Nb5Se4 in I4/m, point defect Rh_Nb (12-fold site), 1 in 15 by PET-OMAD-S (machine-learned potential) → substitution energy 0.51 eV
Ag2BaSiSTe3 in P1 by HSE06 → calculated widest gap near the Fermi level 1.164 eV, calculated gap between filled and empty levels 1.164 eV
Li2TlAsI6 in R-3 by LDA → electron effective mass 0.51 electron masses
V2O5 (vanadium(V) oxide) in P21/c by HSE06+D3(BJ) (remark: doubtful) → hole mass (harmonic mean over directions) 2.197 m_e
Co3Si in Cmcm by HISS (remark: doubtful: the cells may be in different spin or electronic states, so their differences needn't come from the stated change) → density of states within about 0.2 eV of the Fermi level 0.228 states/eV per atom, spin polarisation near the Fermi level 3.17 %, largest spin moment on one atom 2.152 μB
Al2PtHf6 in P-62m, point defect Ge_Al, 1 in 6 by HSE06 → density of states within about 0.4 eV of the Fermi level 0.566 states/eV per atom
CoMoNbTi in F-43m by PBEsol → density of states within about 0.4 eV of the Fermi level 0.731 states/eV per atom
MnK2GeF6 (10-10) in R-3, 5.2 Å film by HSE06 → electron affinity 1.04 eV
YHBrI in P63mc, 2D sheet, 3 layers by LDA (remark: doubtful) → electron affinity 2.95 eV
NiCo in Pmmn, neutral point defect V_Co (next to 5 Co and 7 Ni), 24-atom cell by PBEsol → density of states within about 0.4 eV of the Fermi level 1.099 states/eV per atom, spin polarisation near the Fermi level -66.66 %, net spin moment of the cell 26.43 μB, largest spin moment on one atom 1.760 μB
CsBr2F in P4/mmm by r2SCAN+rVV10 → electron effective mass 0.40 electron masses
HgGa2Po4 in I-42m by PET-MAD-S 1.6 (machine-learned potential) → formation energy -0.17 eV per atom
Co5Te6, thin (10-11)-oriented layer, about 11 Å thick, with S for the outermost Te by PBEsol → density of states within about 0.2 eV of the Fermi level 0.844 states/eV per atom
Au5Ta in Amm2, point defect Mo_Ta, 1 in 6 by r2SCAN → substitution energy 0.85 eV
Ni2PtCo2 in I4/mmm by r2SCAN+rVV10 → density of states within about 0.2 eV of the Fermi level 0.995 states/eV per atom, spin polarisation near the Fermi level -67.24 %, largest spin moment on one atom 1.991 μB
ordered Sc0.5Al0.5N in P2/m, neutral point defect V_Sc (site 2 of 3), 32-atom cell by r2SCAN+rVV10 (remark: doubtful: the moment doesn't fit the electron count, so bands are partly filled on this k-mesh) → calculated widest gap near the Fermi level 1.272 eV, calculated gap between filled and empty levels 0.000 eV
CuNiYLa (110) in F-43m, 9.8 Å film by r2SCAN → surface energy 0.82 J/m²
CrBO4 in I-4 by MS1 → formation energy -1.97 eV per atom
half-Heusler IrTiAs by SevenNet-l3i5+D3(BJ) (machine-learned potential) → shear modulus (Hill average) 34.72 GPa, Young's modulus (Hill average) 97.41 GPa, elastic constant C11 185.0 GPa, elastic constant C12 158.2 GPa, elastic constant C44 64.22 GPa, Poisson's ratio (Hill average) 0.403
CsO (cesium peroxide) in Cmce, (110) face, 15.9 Å film by MS1 → ionization energy 1.79 eV
AlGa2N3 in C2221, neutral point defect V_Ga (site 1 of 2), 48-atom cell by LDA → net spin moment of the cell 3 μB, largest spin moment on one atom 0.666 μB
Mo2O2Br3Cl5 in P1 by revTPSS (remark: doubtful: it includes the strain energy of another functional's geometry) → energy of mixing from MoOBr4 and MoOCl4 in the I4 structure 0.922 meV/atom
TiCa4N4 in P-1, point defect Bi_Ti, 1 in 4 by MACE-MPA-0+D3(BJ) (machine-learned potential) → substitution energy 5.67 eV
CaNiAl in Pbcm, (010) surface, 3.7 Å film by r2SCAN → work function 2.39 eV
Fr2Se, (110) film, about 15 Å thick by HSE12 → ionization energy 3.64 eV
AuAgS2 in C2/m, neutral point defect Ag_i, 36-atom cell, from the pure elements by BLYP (remark: doubtful: it includes the strain energy of another functional's geometry) → formation energy 0.95 eV
wurtzite beryllium oxide, point defect Si_Be, 1 in 24 by HSE06 → calculated gap between filled and empty levels 4.403 eV
NbTi7N8 in R-3m, point defect H_N (site 2 of 4), 12.5% H by MS-PBEl → density of states within about 0.4 eV of the Fermi level 0.376 states/eV per atom
CrGa2Sb2 in Ibam, (010) surface, 11.7 Å film by r2SCAN → magnetic moment 0.41 μB per atom
BiAsSe3 in R3m, 2D sheet, 3 layers by vdW-DF-C09 → electron affinity 5.03 eV
VAg2KO4 in I-42m by PBEsol → hole mass (harmonic mean over directions) 0.963 m_e
In5Ag8Ni in Pm by HISS → density of states within about 0.4 eV of the Fermi level 0.260 states/eV per atom